Relaxed structures from a DFT study of Ga on As's site at the As core of the perfect 60° dislocation in GaAs (F-43m)

They can include metastable forms and reference structures, such as a clean host or a free molecule. Learned potentials proposed many of the starting structures, and made any amorphous part.

The defect in the dipole's cell (As287Ga289, charge +1, net moment 1 μB), relaxed in r2SCAN:
576
Lattice="18.9511 -19.7375 -0.8986 22.6495 19.7375 0.508 0 0 16.0337" pbc="T T T"
As 24.827 -0.432 -0.22
As 23.02 -3.708 0.018
Ga 18.352 -2.88 0.003
Ga 25.325 -2.869 0.02
Ga 23.184 -6.171 0.145
As 16.113 -3.751 0.084
As 20.641 -16.858 0.209
Ga 23.017 -16.02 0.209
As 23.186 -13.555 0.238
As 25.605 -10.271 0.236
Ga 20.929 -9.452 0.222
As 20.877 -6.991 0.163
As 27.958 -6.92 0.212
Ga 16.277 -6.196 0.217
As 30.337 -3.436 0.192
Ga 16.124 -16.039 0.265
As 16.278 -13.586 0.323
Ga 25.547 -12.76 0.259
Ga 18.58 -12.741 0.263
As 18.625 -10.285 0.264
Ga 27.951 -9.438 0.279
Ga 30.3 -5.992 0.277
Ga 11.653 -3.016 0.266
Ga 14.077 -9.499 0.381
As 14.027 -7.076 0.382
As 11.788 -10.29 0.506
Ga 32.876 -2.739 0.495
Ga 9.485 -6.335 0.608
As 7.17 -7.031 0.711
As 9.463 -3.93 0.713
As 40.422 -0.437 0.662
As 33.502 -0.318 0.737
Ga 35.913 0.444 0.692
As 36.461 2.867 0.835
Ga 5.164 -2.852 0.869
Ga 1.189 0.444 1.049
Ga 32.139 3.969 1.007
Ga 34.445 7.04 0.957
As 5.717 -0.428 1.073
Ga 8.138 0.374 1.101
As 8.819 2.77 1.146
As 29.903 3.112 1.143
As 32.132 6.358 1.057
Ga 27.567 7.081 1.239
Ga 29.821 10.292 1.157
Ga 11.359 3.485 1.316
As 11.314 6.019 1.272
Ga 13.657 6.929 1.342
As 13.658 9.447 1.283
As 27.528 9.504 1.253
Ga 25.328 13.59 1.336
Ga 25.451 3.747 1.415
As 18.41 6.157 1.417
As 25.319 6.192 1.354
Ga 20.717 6.986 1.408
As 20.67 9.446 1.379
Ga 16.003 10.274 1.355
Ga 22.974 10.282 1.351
As 23.025 12.739 1.378
As 16.063 12.761 1.357
Ga 18.423 13.557 1.397
As 25.498 16.045 1.416
As 16.265 2.845 1.488
As 23.216 2.863 1.511
Ga 18.571 3.694 1.504
As 18.618 16.021 1.457
Ga 20.992 16.863 1.464
As 14.453 -0.532 1.622
Ga 16.691 0.403 1.679
Ga 23.629 0.425 1.742
As 21.374 -0.437 1.766
As 28.274 -0.358 1.778
As 19.526 -3.715 2.029
Ga 21.803 -2.879 1.992
As 26.606 -3.657 2.069
Ga 14.935 -2.942 2.066
Ga 28.951 -2.77 2.125
Ga 30.269 0.905 2.066
Ga 19.534 -16.021 2.221
Ga 22.037 -12.732 2.243
As 22.093 -10.267 2.23
Ga 24.423 -9.452 2.23
As 17.425 -7.011 2.224
As 24.39 -6.976 2.166
Ga 19.704 -6.17 2.159
Ga 26.717 -6.137 2.192
As 17.201 -16.886 2.256
As 19.709 -13.563 2.261
Ga 15.183 -12.736 2.341
As 29.117 -10.314 2.305
Ga 17.486 -9.459 2.271
As 31.476 -6.887 2.313
As 12.722 -3.813 2.307
As 15.205 -10.302 2.369
Ga 12.861 -6.245 2.373
Ga 10.638 -9.512 2.527
Ga 33.854 -6.122 2.457
As 34.014 -3.637 2.506
As 10.61 -7.107 2.584
Ga 36.45 -2.862 2.568
Ga 6.076 -6.205 2.744
As 36.969 -0.432 2.685
Ga 39.351 0.419 2.676
As 6.161 -3.772 2.843
Ga 8.461 -3.083 2.787
Ga 32.57 0.731 2.784
Ga 35.463 3.789 2.859
As 35.541 6.212 2.939
As 2.271 -0.414 3.042
As 33.172 3.086 2.979
As 9.08 -0.724 3.076
Ga 4.647 0.441 3.076
As 5.201 2.868 3.108
Ga 30.998 7.119 3.084
As 30.966 9.523 3.139
Ga 7.644 3.631 3.151
Ga 28.763 3.907 3.165
As 7.756 6.119 3.171
As 28.72 6.315 3.225
Ga 10.134 6.899 3.256
As 24.115 9.458 3.346
Ga 12.488 10.321 3.267
Ga 26.396 10.308 3.274
As 26.427 12.745 3.321
As 12.68 2.725 3.35
As 26.601 2.916 3.425
Ga 15.003 3.651 3.45
As 14.884 6.132 3.37
As 21.886 6.162 3.417
Ga 17.213 6.973 3.408
Ga 24.165 7.009 3.362
As 17.181 9.448 3.368
Ga 19.511 10.267 3.383
As 19.571 12.731 3.399
Ga 21.9 13.565 3.393
Ga 24.427 16.891 3.437
Ga 13.176 0.268 3.51
As 19.772 2.862 3.534
Ga 22.046 3.707 3.5
As 22.094 16.023 3.457
As 17.898 -0.44 3.733
Ga 20.162 0.415 3.725
Ga 27.047 0.5 3.73
As 24.827 -0.431 3.789
As 23.019 -3.706 4.026
Ga 18.335 -2.875 4.005
Ga 25.325 -2.868 4.029
As 16.096 -3.749 4.091
As 20.645 -16.858 4.216
Ga 23.022 -16.023 4.216
As 23.188 -13.557 4.246
As 25.607 -10.274 4.245
Ga 20.928 -9.45 4.23
As 20.877 -6.989 4.171
As 27.958 -6.921 4.222
Ga 16.267 -6.193 4.225
Ga 23.183 -6.169 4.153
As 30.337 -3.436 4.2
Ga 16.122 -16.039 4.271
As 16.278 -13.586 4.328
Ga 25.551 -12.764 4.27
Ga 18.579 -12.738 4.27
As 18.625 -10.282 4.271
Ga 27.952 -9.439 4.29
Ga 30.3 -5.992 4.286
Ga 14.066 -9.473 4.375
As 14.006 -7.044 4.365
Ga 11.65 -3.028 4.377
As 11.159 -0.653 4.393
As 11.783 -10.28 4.509
Ga 32.874 -2.739 4.503
Ga 9.471 -6.364 4.622
As 7.161 -7.047 4.726
As 9.473 -3.98 4.744
As 40.429 -0.437 4.669
As 33.498 -0.318 4.744
Ga 35.908 0.445 4.698
As 36.46 2.868 4.842
Ga 5.172 -2.855 4.877
Ga 32.14 3.972 5.014
Ga 34.444 7.048 4.962
As 5.728 -0.44 5.072
Ga 8.156 0.342 5.07
Ga 1.202 0.443 5.054
As 32.132 6.362 5.064
As 8.829 2.752 5.154
As 29.904 3.113 5.151
Ga 27.564 7.077 5.247
Ga 29.814 10.282 5.167
Ga 11.359 3.465 5.308
As 11.317 6.01 5.279
Ga 13.655 6.93 5.35
As 13.658 9.448 5.293
As 27.523 9.497 5.262
Ga 25.333 13.59 5.343
Ga 25.448 3.744 5.424
As 18.41 6.157 5.425
As 25.316 6.189 5.362
Ga 20.716 6.986 5.417
As 20.672 9.446 5.387
Ga 16.004 10.274 5.363
Ga 22.976 10.283 5.358
As 23.029 12.739 5.386
As 16.063 12.761 5.366
Ga 18.424 13.558 5.406
As 25.505 16.043 5.421
As 16.26 2.843 5.493
As 23.213 2.862 5.519
Ga 18.564 3.694 5.514
As 18.62 16.022 5.465
Ga 20.994 16.864 5.472
As 14.454 -0.528 5.614
Ga 16.688 0.397 5.698
Ga 23.621 0.423 5.749
As 21.362 -0.438 5.77
As 28.278 -0.357 5.785
As 19.518 -3.713 6.031
Ga 21.796 -2.879 5.998
As 26.607 -3.656 6.077
Ga 14.936 -2.927 6.082
Ga 28.952 -2.77 6.134
Ga 30.27 0.908 6.077
Ga 19.532 -16.018 6.224
Ga 22.036 -12.728 6.247
As 22.093 -10.264 6.236
Ga 24.423 -9.45 6.237
As 17.42 -7.01 6.229
As 24.391 -6.975 6.173
Ga 19.699 -6.169 6.164
Ga 26.718 -6.136 6.201
As 17.199 -16.886 6.261
As 19.708 -13.561 6.266
Ga 15.182 -12.732 6.341
As 29.118 -10.32 6.314
Ga 17.483 -9.458 6.278
As 31.475 -6.888 6.321
As 15.201 -10.297 6.361
Ga 12.871 -6.275 6.396
As 12.754 -3.861 6.362
Ga 10.638 -9.52 6.54
Ga 33.852 -6.123 6.465
As 34.011 -3.638 6.513
As 10.612 -7.12 6.597
Ga 36.446 -2.863 6.574
As 36.963 -0.432 6.689
Ga 39.342 0.421 6.675
Ga 6.073 -6.207 6.756
Ga 8.461 -3.088 6.797
Ga 32.572 0.732 6.793
As 6.16 -3.774 6.856
Ga 35.463 3.791 6.865
As 35.539 6.214 6.944
As 2.282 -0.414 7.05
As 33.173 3.087 6.986
As 9.063 -0.724 7.119
Ga 4.668 0.435 7.078
As 5.204 2.865 7.116
Ga 30.997 7.115 7.092
As 30.965 9.517 7.148
Ga 7.65 3.617 7.155
Ga 28.762 3.906 7.173
As 7.76 6.109 7.18
As 28.719 6.313 7.233
Ga 10.137 6.889 7.261
Ga 12.487 10.319 7.276
Ga 26.394 10.306 7.283
As 26.425 12.742 7.331
As 12.671 2.712 7.352
As 26.6 2.914 7.433
As 14.881 6.126 7.377
As 21.885 6.161 7.425
Ga 17.21 6.97 7.416
Ga 24.163 7.008 7.371
As 17.18 9.446 7.376
As 24.113 9.457 7.355
Ga 19.51 10.265 7.391
As 19.572 12.73 7.406
Ga 21.901 13.565 7.399
Ga 24.434 16.891 7.442
Ga 13.151 0.251 7.502
As 19.769 2.86 7.542
Ga 14.994 3.643 7.454
Ga 22.044 3.706 7.509
As 22.098 16.023 7.464
As 17.899 -0.443 7.747
Ga 20.162 0.415 7.737
Ga 27.047 0.499 7.736
As 24.827 -0.432 7.793
As 23.018 -3.707 8.03
Ga 18.342 -2.879 8.015
Ga 25.324 -2.869 8.035
As 16.103 -3.749 8.101
As 20.639 -16.857 8.219
Ga 23.015 -16.016 8.216
As 23.185 -13.552 8.25
Ga 20.927 -9.451 8.236
As 20.875 -6.99 8.176
As 27.959 -6.922 8.23
Ga 16.27 -6.194 8.234
Ga 23.182 -6.171 8.159
As 30.337 -3.436 8.209
Ga 16.123 -16.039 8.277
As 16.277 -13.585 8.331
Ga 25.548 -12.762 8.272
Ga 18.578 -12.741 8.277
As 18.624 -10.284 8.276
As 25.606 -10.273 8.251
Ga 27.952 -9.441 8.297
Ga 30.3 -5.993 8.294
Ga 14.074 -9.501 8.383
As 14.022 -7.081 8.372
Ga 11.647 -3.041 8.389
As 11.148 -0.668 8.436
As 11.785 -10.292 8.519
Ga 32.876 -2.739 8.512
Ga 9.47 -6.374 8.632
As 7.159 -7.052 8.735
As 40.411 -0.437 8.668
Ga 35.912 0.445 8.707
As 9.471 -3.989 8.756
As 33.502 -0.318 8.753
As 36.46 2.869 8.85
Ga 5.167 -2.858 8.886
Ga 1.173 0.447 9.041
Ga 32.139 3.968 9.022
Ga 34.444 7.04 8.971
As 5.718 -0.443 9.095
Ga 8.158 0.331 9.118
As 32.131 6.356 9.072
As 8.823 2.744 9.174
As 29.903 3.108 9.159
Ga 29.813 10.277 9.175
Ga 11.351 3.446 9.311
As 11.316 5.997 9.289
Ga 27.563 7.075 9.255
As 13.656 9.443 9.301
As 27.522 9.495 9.271
Ga 25.449 3.744 9.431
As 18.406 6.152 9.433
As 25.315 6.188 9.37
Ga 13.652 6.923 9.357
Ga 20.713 6.983 9.425
As 20.669 9.444 9.395
Ga 16.001 10.271 9.371
Ga 22.973 10.28 9.367
As 23.025 12.737 9.394
As 16.061 12.759 9.373
Ga 18.421 13.556 9.412
Ga 25.329 13.587 9.351
As 25.501 16.039 9.431
As 16.254 2.834 9.5
As 23.214 2.861 9.527
Ga 18.56 3.688 9.522
As 18.614 16.02 9.47
Ga 20.986 16.862 9.473
As 14.432 -0.538 9.643
Ga 16.675 0.386 9.707
As 21.375 -0.44 9.773
As 28.275 -0.359 9.793
Ga 23.629 0.423 9.754
As 19.528 -3.717 10.038
Ga 21.803 -2.881 10.006
As 26.606 -3.657 10.084
Ga 14.948 -2.932 10.096
Ga 28.95 -2.771 10.141
Ga 30.27 0.903 10.083
Ga 19.533 -16.022 10.233
As 22.091 -10.266 10.244
Ga 24.421 -9.451 10.244
As 17.426 -7.015 10.236
As 24.389 -6.976 10.18
Ga 19.704 -6.172 10.173
Ga 26.716 -6.137 10.208
As 17.199 -16.884 10.27
As 19.708 -13.563 10.275
Ga 22.036 -12.731 10.256
As 29.117 -10.323 10.322
Ga 17.486 -9.463 10.286
As 31.475 -6.889 10.33
As 12.78 -3.914 10.338
Ga 15.185 -12.743 10.352
As 15.207 -10.311 10.372
Ga 12.879 -6.322 10.392
Ga 10.637 -9.534 10.548
Ga 33.852 -6.123 10.473
As 34.013 -3.638 10.522
As 10.61 -7.135 10.606
Ga 36.449 -2.862 10.583
As 36.968 -0.432 10.7
Ga 39.35 0.42 10.688
Ga 6.071 -6.213 10.763
Ga 8.462 -3.107 10.81
Ga 32.572 0.73 10.802
As 6.156 -3.779 10.866
Ga 35.463 3.788 10.875
As 2.225 -0.413 11.04
Ga 4.576 0.455 11.042
As 33.172 3.085 10.995
As 35.54 6.21 10.954
As 5.187 2.87 11.115
Ga 30.996 7.109 11.1
As 9.024 -0.734 11.208
Ga 7.635 3.628 11.159
Ga 28.762 3.901 11.181
As 7.752 6.116 11.184
As 28.717 6.308 11.241
As 30.963 9.51 11.156
Ga 10.133 6.885 11.266
Ga 12.486 10.317 11.284
Ga 26.393 10.304 11.291
As 26.422 12.741 11.339
As 12.666 2.709 11.38
As 26.599 2.912 11.441
As 14.878 6.12 11.386
As 21.885 6.161 11.433
Ga 17.209 6.966 11.424
Ga 24.163 7.007 11.378
As 17.177 9.442 11.384
As 24.112 9.456 11.363
Ga 19.507 10.262 11.399
As 19.566 12.727 11.414
Ga 21.894 13.562 11.406
Ga 24.41 16.887 11.44
As 19.772 2.859 11.549
Ga 15.001 3.639 11.468
Ga 22.046 3.706 11.516
As 22.082 16.02 11.468
Ga 13.256 0.291 11.596
As 17.924 -0.447 11.739
Ga 20.181 0.415 11.737
Ga 27.047 0.497 11.745
As 24.827 -0.433 11.803
As 23.019 -3.708 12.041
Ga 18.356 -2.881 12.022
Ga 25.325 -2.87 12.044
As 16.12 -3.759 12.104
As 20.639 -16.859 12.231
Ga 23.015 -16.021 12.227
Ga 20.928 -9.452 12.246
As 20.876 -6.991 12.187
As 27.958 -6.921 12.237
Ga 16.279 -6.203 12.241
Ga 23.183 -6.171 12.169
As 30.337 -3.436 12.217
Ga 16.123 -16.04 12.289
As 16.277 -13.586 12.346
As 23.185 -13.555 12.261
Ga 25.546 -12.761 12.281
Ga 18.579 -12.742 12.287
As 18.625 -10.286 12.287
As 25.604 -10.272 12.26
Ga 27.951 -9.44 12.303
Ga 30.299 -5.993 12.302
Ga 14.079 -9.514 12.393
As 14.032 -7.095 12.378
Ga 11.677 -3.202 12.372
As 11.234 -0.812 12.372
As 11.786 -10.293 12.53
Ga 32.876 -2.739 12.52
Ga 9.465 -6.399 12.641
As 7.151 -7.065 12.742
As 40.421 -0.437 12.686
Ga 35.912 0.444 12.716
As 9.455 -4.016 12.772
As 33.501 -0.318 12.762
Ga 5.132 -2.859 12.877
As 36.461 2.867 12.86
As 5.589 -0.425 13.046
Ga 32.139 3.967 13.032
Ga 34.444 7.038 12.982
Ga 7.95 0.349 13.096
Ga 1.189 0.444 13.07
As 32.131 6.356 13.082
As 8.78 2.729 13.171
As 29.903 3.11 13.169
Ga 29.81 10.266 13.182
Ga 11.331 3.441 13.333
As 11.308 5.992 13.298
Ga 27.561 7.07 13.263
As 13.654 9.44 13.309
As 27.518 9.489 13.279
Ga 25.448 3.742 13.439
As 18.409 6.156 13.442
As 25.313 6.185 13.379
Ga 13.649 6.918 13.366
Ga 20.716 6.985 13.433
As 20.668 9.444 13.403
Ga 16 10.269 13.379
Ga 22.972 10.28 13.375
As 23.019 12.736 13.401
As 16.061 12.757 13.382
Ga 18.421 13.555 13.422
Ga 25.32 13.585 13.357
As 25.475 16.038 13.43
As 16.267 2.835 13.511
As 23.214 2.86 13.535
Ga 18.569 3.694 13.53
As 18.617 16.02 13.481
Ga 20.99 16.863 13.487
As 14.515 -0.514 13.678
Ga 16.748 0.396 13.708
As 21.372 -0.44 13.786
As 28.276 -0.358 13.803
Ga 23.627 0.422 13.765
Ga 21.804 -2.881 14.017
As 19.528 -3.717 14.052
As 26.606 -3.657 14.094
Ga 14.971 -2.93 14.086
Ga 30.27 0.904 14.094
Ga 19.533 -16.022 14.245
As 17.427 -7.015 14.249
As 24.39 -6.976 14.19
Ga 19.705 -6.172 14.183
Ga 26.717 -6.137 14.217
Ga 28.951 -2.771 14.15
As 17.2 -16.885 14.281
As 19.708 -13.563 14.285
Ga 22.036 -12.732 14.266
As 22.092 -10.267 14.254
As 29.116 -10.318 14.329
Ga 17.487 -9.464 14.297
Ga 24.422 -9.451 14.254
As 31.475 -6.888 14.338
Ga 15.184 -12.738 14.366
As 15.205 -10.305 14.392
Ga 12.896 -6.356 14.41
As 12.818 -3.944 14.358
Ga 33.853 -6.123 14.482
As 34.013 -3.638 14.531
Ga 10.638 -9.532 14.56
As 10.616 -7.13 14.618
Ga 36.449 -2.863 14.593
As 36.968 -0.432 14.709
Ga 39.349 0.42 14.7
Ga 6.049 -6.231 14.765
Ga 8.373 -3.113 14.792
Ga 32.572 0.73 14.811
As 6.093 -3.803 14.858
Ga 35.464 3.787 14.885
Ga 11.143 -0.807 14.953
As 33.173 3.085 15.005
As 35.541 6.21 14.965
As 8.772 -0.72 15.079
As 2.259 -0.414 15.072
Ga 4.631 0.447 15.104
As 5.193 2.871 15.132
Ga 30.996 7.111 15.11
Ga 7.633 3.632 15.165
Ga 28.762 3.904 15.19
As 7.752 6.119 15.195
As 30.964 9.514 15.166
As 28.718 6.311 15.25
Ga 10.13 6.893 15.274
Ga 12.486 10.319 15.291
Ga 26.387 10.296 15.299
As 26.406 12.729 15.346
As 12.663 2.71 15.398
As 14.879 6.121 15.393
As 21.884 6.16 15.442
Ga 17.211 6.968 15.433
Ga 24.163 7.004 15.387
As 17.179 9.444 15.393
As 24.108 9.451 15.372
Ga 19.509 10.264 15.408
As 19.569 12.729 15.423
Ga 21.897 13.563 15.417
As 26.599 2.914 15.45
Ga 15.008 3.636 15.478
Ga 22.048 3.706 15.525
As 22.091 16.022 15.482
Ga 24.423 16.89 15.461
Ga 13.232 0.258 15.609
As 19.774 2.86 15.559
As 17.922 -0.443 15.767
Ga 20.18 0.415 15.756
Ga 27.047 0.498 15.754
